{"compound": "single gas-phase pair of neutral Tc and Pt atoms", "system": "lowest state found, E(AB) − E(A) − E(B)", "method": "scalar-relativistic MP2", "remark": "not checked against measurements; lacks spin-orbit coupling, which matters here; far from CCSD(T), as second order isn't enough", "E_int at R = 1.6 Å [eV]": 9.185}